DFT results

According to r²SCAN+rVV10, the reaction O-H* + SiMe3(NMe2) → O-SiMe3* + HNMe2 (first ligand exchange) on dried amorphous SiO2, with strained, exposed Si and 1.4 free OH per nm² (1.45 nm² cell) (remark: this method missed its lab check on barriers; a more strongly bound state lies off this path; one patch of a glass that a learned potential made) has a transition-state energy relative to the adsorbed state of 0.58 eV and an E_a,overall incl. desorption (largest energy increase from any state to a later one) of 0.58 eV.
At the HSE06-D3(BJ)//r²SCAN+rVV10 level, the reaction SiH3(g) + Cl* → SiH3Cl(g) (abstraction by a radical) at a surface Si atom on Si(001) surface with a 2×1 surface unit cell and Cl termination (surface supercell of 2.36 nm²) (remark: r2SCAN+rVV10 missed its lab check on barriers; a barrierless path may exist) shows a transition-state energy relative to the adsorbed state of 0.16 eV, a ΔE_TS with reactants at infinite separation as reference of -0.02 eV, a reverse activation energy from the adsorbed products of 0.82 eV and an E_a,overall incl. desorption (largest energy increase from any state to a later one) of 0.33 eV.